Computed values

Compound & Symmetry & System & Theory & Remark & Result \\
\hline
V$_{2}$CoNiSi$_{2}$ & #166 & neutral vanadium on the Ni site, 24-site supercell, all Δμ = 0 relative to the elemental phases & MACE-MPA-0 (machine-learned potential) & doubtful: it relaxed to a cell whose proportions differ from the given one's by over 8% & defect formation energy 0.84 eV \\
NbTi5C6 & P-3m1 & neutral C vacancy (site 2 of 3), 48-atom cell & HSE06 & - & density of states within about 0.4 eV of the Fermi level 0.183 states/eV per atom \\
Cs$_{2}$Se$_{2}$O$_{5}$ & #1 & $\mathrm{Vac_{O}}$ (q = 0) (site 4 of 5), calculated in a cell of 27 atoms & HSEsol & - & calculated widest gap near the Fermi level 3.181 eV; calculated gap between filled and empty levels 3.181 eV \\
Pd$_{8}$AgZn$_{2}$ & #71 & - & optB88-vdW & - & calculated band gap 0.00 eV \\
LiLa2AuO2Se2 & P-4m2 & neutral Se-on-Au antisite, 32-atom cell, from the pure elements & GGA-PBEsol & - & defect formation energy 1.51 eV \\
Sr2Au2Sb & C2/m & neutral Sb vacancy, 30-atom cell & HSE06 & - & density of states within about 0.4 eV of the Fermi level 0.330 states/eV per atom \\
LaYGaAl & #216 & $\mathrm{Zn_{Al}}$, 1 of 16 replaced & r²SCAN & - & lattice constant a 7.384 Å; mean distance from the doped site to its 8 nearest neighbours 3.175 Å; change in volume per atom -0.126 % \\
Cu3Au-type PtCu$_{3}$ & - & $\mathrm{Mg_{Pt}}$, 1 of 8 replaced & r²SCAN & - & density of states within about 0.4 eV of the Fermi level 0.329 states/eV per atom \\
WCrCo$_{2}$ & #123 & $\mathrm{Vac_{Cr}}$ (q = 0), 32-site supercell, all Δμ = 0 relative to the elemental phases & PET-OMat-S (machine-learned potential) & - & defect formation energy 1.97 eV \\
ordered Cu$_{4}$Sn$_{0.5}$Ge$_{0.5}$ & #89 & - & r²SCAN & - & volume 14.1 Å³/atom \\
Cd$_{4}$Zn$_{3}$S$_{4}$Se$_{3}$ & #160 & $\mathrm{Br_{S}}$ (site 3 of 4), 1 of 12 replaced & r²SCAN & - & lattice constant a 4.099 Å; lattice constant c 71.20 Å; mean distance from the doped site to its 4 nearest neighbours 2.799 Å; change in volume per atom 1.902 % \\
MgLaAgIn & #216 & $\mathrm{Pb_{In}}$, 1 of 8 replaced & GGA-PBEsol & - & substitution energy 0.05 eV \\